First-principles data

## model native oxide of W: a-WO₃, 4.1 OH nm⁻², reaction OH* + BuPO3H2 → O2P(OH)Bu* + H2O (BuPO3H2 = butylphosphonic acid), 1.46 nm² supercell, gas pressure 10 Pa
transition-state theory on optB88-vdW//r²SCAN+rVV10 results
remark: r2SCAN+rVV10 missed its lab check on sticking probabilities; an upper limit; from a constrained structure, not a true saddle; one patch of a glass that a learned potential made; with estimated vibrations
Arrhenius activation energy of the reaction from the adsorbed state (250 °C): 1.08 eV
log10 of the rate constant of the reaction from the adsorbed state in s⁻¹ (250 °C): 1.6
log10 of the reaction probability per collision (250 °C): -1.5

## amorphous MoO₃ slab with a surface OH density of 4.1 per nm², modeling the native oxide on molybdenum, reaction O-H* + Ru(dmbd)(CO)3 → O-Ru(CO)3(dmbd·H)* (Ru(dmbd)(CO)3 = tricarbonyl(2,3-dimethylbutadiene)ruthenium), 1.46 nm² supercell, gas pressure 10 Pa
transition-state theory on r²SCAN+rVV10 results
remark: this method missed its lab check on sticking probabilities; a lower path may exist; a structure isn't fully relaxed; an electron probably moves on adsorption; one patch of a glass that a learned potential made; the path was followed in a higher electronic state
Arrhenius activation energy of the reaction from the adsorbed state (250 °C): 0.67 eV
log10 of the prefactor of the reaction from the adsorbed state in s⁻¹ (250 °C): 13.5
log10 of the rate constant of the reaction from the adsorbed state in s⁻¹ (250 °C): 7.1
log10 of the forward rate per site in s⁻¹, ignoring the reverse reaction (250 °C): 0.9

## H/Si₀.₅Ge₀.₅(100)-(2×1) (two H per dimer, one on each atom), reaction Ge-H* + AsH3 → Ge-AsH2* + H2, 1.22 nm² supercell, gas pressure 10 Pa
transition-state theory on optB88-vdW//r²SCAN+rVV10 results
remark: r2SCAN+rVV10 missed its lab check on sticking probabilities; one random arrangement of the alloy; with estimated vibrations
Arrhenius activation energy of the reaction from the adsorbed state (250 °C): 1.63 eV
log10 of the rate constant of the reaction from the adsorbed state in s⁻¹ (250 °C): -3.6
log10 of the reverse rate constant in s⁻¹ (250 °C): -5.2
log10 of the reaction probability per collision (250 °C): -16.4

## bare W(110), reaction [O]* + MoCl5 → Cl* + [O]MoCl4 at a full inhibitor layer of butanoic acid (bound by nPrCOOH → C4H7O* + O* + ½ H2; 4.0 per nm²), 1.48 nm² cell, gas at 10 Pa
transition-state theory on r²SCAN+rVV10 results
remark: not checked against measurements; an unconfirmed saddle; with estimated vibrations
Arrhenius activation energy of the reaction from the adsorbed state (400 °C): 0.33 eV
log10 of the prefactor of the reaction from the adsorbed state in s⁻¹ (400 °C): 13.2
log10 of the rate constant of the reaction from the adsorbed state in s⁻¹ (400 °C): 10.7
log10 of the reaction probability per collision (400 °C): -6.6

## amorphous HfO₂ with 6.7 OH per 100 Å² of surface, reaction CH3O3S* + H2O → MeSO3H + OH* at a full inhibitor layer of methanesulfonic acid (bound by MeSO3H + OH* → CH3SO3* + H2O; 4.2 per nm²), 1.19 nm² supercell, gas pressure 10 Pa
transition-state theory on ωB97M-V//r²SCAN+rVV10 results
remark: r2SCAN+rVV10 missed its lab check on layers' densities and losses; a higher saddle may lie on the way; an upper limit; one patch of a glass that a learned potential made
Arrhenius activation energy of the reaction from the adsorbed state (250 °C): 2.66 eV
log10 of the rate constant of the reaction from the adsorbed state in s⁻¹ (250 °C): -12.4
log10 of the reaction probability per collision (250 °C): -20.2

## a-Si₃N₄ with an areal density of 4.3 per nm² for NH₂ and 4.3 per nm² for NH, reaction N-H* + Si2H6 → N-SiH3* + SiH4, 1.16 nm² supercell, gas pressure 10 Pa
transition-state theory on r²SCAN+rVV10 results
remark: this method missed its lab check on sticking probabilities; a lower path may exist; its edge-sharing tetrahedra may be unusually reactive; one patch of a glass that a learned potential made; the slab has a lower form; with estimated vibrations
Arrhenius activation energy of the reaction from the adsorbed state (250 °C): 1.35 eV
log10 of the prefactor of the reaction from the adsorbed state in s⁻¹ (250 °C): 12.7
log10 of the rate constant of the reaction from the adsorbed state in s⁻¹ (250 °C): -0.3
log10 of the reverse rate constant in s⁻¹ (250 °C): -5.1
log10 of the reaction probability per collision (250 °C): -12.5

## pristine Cu(111), reaction C5H7O2* + NH3 → Hacac + NH2* at a full inhibitor layer of acetylacetone (enol) (bound by Hacac → C5H7O2* + ½ H2; 2.7 per nm²), 1.48 nm² supercell, gas pressure 10 Pa
transition-state theory on optB88-vdW//r²SCAN+rVV10 results
remark: r2SCAN+rVV10 missed its lab check on layers' densities and losses; includes a rearrangement of the surface; other bonds change too
Arrhenius activation energy of the reaction from the adsorbed state (250 °C): 0.79 eV
log10 of the rate constant of the reaction from the adsorbed state in s⁻¹ (250 °C): 5.5

## clean TiN (100) facet, reaction HfCl4 → HfCl3* + Cl* at a full inhibitor layer of butanethiol (bound by BuSH → C4H9S* + ½ H2; 5.6 per nm²), 1.78 nm² supercell, gas pressure 10 Pa
transition-state theory on rev-vdW-DF2//r²SCAN+rVV10 results
remark: not checked against measurements; from a constrained structure, not a true saddle; the inhibitors move aside, over an unknown barrier; the reference layer relaxed to a lower form; the top may be a constrained point on the way into the layer; with estimated vibrations
Arrhenius activation energy of the reaction from the adsorbed state (250 °C): 2.66 eV
log10 of the rate constant of the reaction from the adsorbed state in s⁻¹ (250 °C): -14.0
log10 of the reaction probability per collision (250 °C): -28.8

## amorphous SiO₂ with 4.1 OH per 100 Å² of surface, reaction O-H* + Ta(NMe2)5 → O-Ta(NMe2)4* + HNMe2 (Ta(NMe2)5 = pentakis(dimethylamido)tantalum) at a full inhibitor layer of bis(dimethylamino)dimethylsilane (bound by SiMe2(NMe2)2 + H* → SiC4H12N* + C2H7N; 2.1 per nm²), less one molecule per cell,, 1.45 nm² supercell, gas pressure 10 Pa
transition-state theory on rev-vdW-DF2//r²SCAN+rVV10 results
remark: not checked against measurements; one patch of a glass that a learned potential made; the reference layer relaxed to a lower form; the slab has a lower form; with estimated vibrations
Arrhenius activation energy of the reaction from the adsorbed state (250 °C): 0.47 eV
log10 of the rate constant of the reaction from the adsorbed state in s⁻¹ (250 °C): 9.8
log10 of the reverse rate constant in s⁻¹ (250 °C): 13.0
log10 of the reaction probability per collision (250 °C): -3.3

## amorphous Al₂O₃ with 7.2 OH per 100 Å² of surface, reaction O-H* + MoCl5 → O-MoCl4* + HCl at a full inhibitor layer of hexafluoroacetylacetone (enol) (bound by Hhfac + OH* → C5HO2F6* + H2O; 2.7 per nm²), 1.11 nm² supercell, gas pressure 10 Pa
transition-state theory on HSE06-D3(BJ)//r²SCAN+rVV10 results
remark: not checked against measurements; one patch of a glass that a learned potential made; the slab has a lower form; with estimated vibrations
Arrhenius activation energy of the reaction from the adsorbed state (400 °C): 2.39 eV
log10 of the rate constant of the reaction from the adsorbed state in s⁻¹ (400 °C): -7.6
log10 of the reverse rate constant in s⁻¹ (400 °C): 9.3
log10 of the reaction probability per collision (400 °C): -21.8

## bare Ru(0001), reaction Hf(NMe2)4 → C8H23HfN4* + H* (by C-H scission; Hf(NMe2)4 = tetrakis(dimethylamido)hafnium) at a full inhibitor layer of isopropanol (bound by iPrOH → C3H7O* + ½ H2; 3.8 per nm²), 1.57 nm² cell, gas at 10 Pa
transition-state theory on r²SCAN+rVV10 results
remark: not checked against measurements; an unconfirmed saddle; the inhibitors move aside, over an unknown barrier; with estimated vibrations
Arrhenius activation energy of the reaction from the adsorbed state (250 °C): 0.92 eV
log10 of the prefactor of the reaction from the adsorbed state in s⁻¹ (250 °C): 8.6
log10 of the rate constant of the reaction from the adsorbed state in s⁻¹ (250 °C): -0.3
log10 of the reverse rate constant in s⁻¹ (250 °C): 5.0
log10 of the reaction probability per collision (250 °C): -14.3

## native copper oxide modeled as Cu₂O(100) with 5.6 bridging OH nm⁻², reaction CoCp(CO)2 → Co(C5H5)(CO)* + CO (CoCp(CO)2 = dicarbonyl(cyclopentadienyl)cobalt), 1.43 nm² supercell, gas pressure 10 Pa
transition-state theory on optB88-vdW//r²SCAN+rVV10 results
remark: r2SCAN+rVV10 missed its lab check on sticking probabilities; a structure isn't fully relaxed
Arrhenius activation energy of the reaction from the adsorbed state (250 °C): 1.16 eV
log10 of the rate constant of the reaction from the adsorbed state in s⁻¹ (250 °C): 0.8
log10 of the reverse rate constant in s⁻¹ (250 °C): 12.1
log10 of the reaction probability per collision (250 °C): -10.7

## amorphous Ta₂O₅ with 4.7 OH per 100 Å² of surface, reaction O-H* + HfCl4 → O-HfCl3* + HCl at a full inhibitor layer of trimethoxy(propyl)silane (bound by Si(nPr)(OMe)3 + H* → SiC5H13O2* + CH4O; 1.6 per nm²), less one molecule per cell,, 1.27 nm² supercell, gas pressure 10 Pa
transition-state theory on ωB97M-V//r²SCAN+rVV10 results
remark: not checked against measurements; one patch of a glass that a learned potential made; the slab has a lower form; with estimated vibrations
Arrhenius activation energy of the reaction from the adsorbed state (250 °C): 0.62 eV
log10 of the rate constant of the reaction from the adsorbed state in s⁻¹ (250 °C): 7.1
log10 of the reaction probability per collision (250 °C): 0.0

## bare Mo(110), reaction C7H5O* + H2 → benzaldehyde + H* at a full inhibitor layer of benzaldehyde (bound by benzaldehyde → C7H5O* + ½ H2; 2.0 per nm²), 1.54 nm² cell, gas at 10 Pa
transition-state theory on optB88-vdW//r²SCAN+rVV10 results
remark: r2SCAN+rVV10 missed its lab check on layers' densities and losses; a barrierless path may exist; the saddle covers only part of the step; the saddle may be that of another motion; the top comes before the co-reactant splits
Arrhenius activation energy of the reaction from the adsorbed state (250 °C): 0.17 eV
log10 of the rate constant of the reaction from the adsorbed state in s⁻¹ (250 °C): 12.6
log10 of the reverse rate constant in s⁻¹ (250 °C): 6.9
log10 of the reaction probability per collision (250 °C): -21.5

## amorphous TiO2 with 4.1 OH per nm², reaction O-H* + HfCl4 → O-HfCl3* + HCl at a full inhibitor layer of trimethoxy(propyl)silane (bound by Si(nPr)(OMe)3 + H* → SiC5H13O2* + CH4O; 2.0 per nm²), 1.46 nm² cell, gas at 10 Pa
transition-state theory on HSE06-D3(BJ)//r²SCAN+rVV10 results
remark: not checked against measurements; from a constrained structure, not a true saddle; one patch of a glass that a learned potential made; the rate leaves out the wait in a deeper state, so may be far too fast; the top may be a constrained point on the way into the layer; with estimated vibrations
Arrhenius activation energy of the reaction from the adsorbed state (250 °C): 0.89 eV
log10 of the rate constant of the reaction from the adsorbed state in s⁻¹ (250 °C): 4.9
log10 of the reaction probability per collision (250 °C): -0.3

## silicon (100) surface, 2×1 dimer reconstruction, with one hydrogen atom on each dimer atom, reaction Si-H* + SiCl4 → Si-Cl* + SiHCl3, 1.18 nm² supercell, gas pressure 10 Pa
transition-state theory on ωB97M-V//r²SCAN+rVV10 results
remark: r2SCAN+rVV10 missed its lab check on sticking probabilities
Arrhenius activation energy of the reaction from the adsorbed state (250 °C): 1.76 eV
log10 of the rate constant of the reaction from the adsorbed state in s⁻¹ (250 °C): -5.0
log10 of the reverse rate constant in s⁻¹ (250 °C): -5.7
log10 of the reaction probability per collision (250 °C): -17.8

## amorphous Si₂N₂O slab bearing NH₂ (1.7 nm⁻²), OH (3.4 nm⁻²) and NH (3.4 nm⁻²), reaction O-H* + MoOCl4 → O-MoOCl3* + HCl, 1.18 nm² supercell, gas pressure 10 Pa
transition-state theory on HSE06-D3(BJ)//r²SCAN+rVV10 results
remark: r2SCAN+rVV10 missed its lab check on sticking probabilities; its edge-sharing tetrahedra may be unusually reactive; one patch of a glass that a learned potential made; the slab has a lower form
Arrhenius activation energy of the reaction from the adsorbed state (250 °C): 0.40 eV
log10 of the rate constant of the reaction from the adsorbed state in s⁻¹ (250 °C): 7.8
log10 of the reaction probability per collision (250 °C): 0.0